1. AgZnGaS3 (Cm): r2SCAN density-of-states mass of conduction electrons 0.20 m_0, 300 K effective density of conduction-band states NC 2.2e+18 cm^-3, CB1–CB2 separation 1.61 eV, mh 1.1 m_0, mdh* 2.3 m_0, 300 K effective density of valence-band states NV 8.8e+19 cm^-3
2. LiWSb2O8 (Cmmm): r²SCAN+U density-of-states mass of conduction electrons 0.42 m_0, 300 K effective density of conduction-band states NC 6.8e+18 cm^-3, E(next same-spin CB) − E(lowest CB) 0.88 eV, mh 3.5 m_0, mdh* 5.7 m_0, 300 K effective density of valence-band states NV 3.4e+20 cm^-3
3. (H3O)2SO4·6H2O (Cc): r²SCAN+rVV10 density-of-states mass of conduction electrons 0.55 m_0, 300 K effective density of conduction-band states NC 1e+19 cm^-3, CB1–CB2 separation 1.29 eV, mdh* 25 m_0, 300 K effective density of valence-band states NV 3.1e+21 cm^-3, valence-band separation Ev1 − Ev2 0.00 eV
4. CaNiPd3O8 (R-3m): r²SCAN+U density-of-states mass of conduction electrons 5.6 m_0, 300 K effective density of conduction-band states NC 3.3e+20 cm^-3, E(next same-spin CB) − E(lowest CB) 0.00 eV, mh 4.8 m_0, mdh* 6.5 m_0, 300 K effective density of valence-band states NV 4.2e+20 cm^-3
5. CsRb3H4 (I4/mmm): r²SCAN+rVV10 density-of-states mass of conduction electrons 0.79 m_0, 300 K effective density of conduction-band states NC 1.8e+19 cm^-3, CB1–CB2 separation 0.28 eV, mh 0.97 m_0, mdh* 1.5 m_0, 300 K effective density of valence-band states NV 4.4e+19 cm^-3
6. PbMgTeO6 (P-31c): r2SCAN density-of-states mass of conduction electrons 0.23 m_0, 300 K effective density of conduction-band states NC 2.7e+18 cm^-3, CB1–CB2 separation 2.30 eV, mh 5.8 m_0, mdh* 12 m_0, 300 K effective density of valence-band states NV 9.8e+20 cm^-3
7. CsAgAl2Cl8 (P-3): r²SCAN+rVV10 density-of-states mass of conduction electrons 0.49 m_0, 300 K effective density of conduction-band states NC 8.6e+18 cm^-3, CB1–CB2 separation 1.68 eV, mh 8.0 m_0, mdh* 13 m_0, 300 K effective density of valence-band states NV 1.2e+21 cm^-3
8. C16H20NiO10 (P-1): r²SCAN+rVV10 density-of-states mass of conduction electrons 2.1 m_0, 300 K effective density of conduction-band states NC 7.7e+19 cm^-3, E(next same-spin CB) − E(lowest CB) 0.14 eV, energy distance to the bottom of the conduction band of opposite spin 0.00 eV, mh 5.5 m_0, mdh* 5.1 m_0